{"compound": "Tb₂Te₂S", "space_group": "R-3m, No. 166", "method": "HSE06+D3", "remark": "4f moments left out", "net magnetic moment μ [μ_B/atom]": 0.0}
{"compound": "PrErO₃", "space_group": "Pnma, No. 62", "method": "r2SCAN", "remark": "4f moments left out", "net magnetic moment μ [μ_B/atom]": 0.0}
{"compound": "Be₂B₂O₅", "space_group": "C2/c, No. 15", "method": "r2SCAN", "net magnetic moment μ [μ_B/atom]": 0.0}
{"compound": "LaWB₄", "space_group": "Pbam, No. 55", "method": "r2SCAN+rVV10", "net magnetic moment μ [μ_B/atom]": 0.0}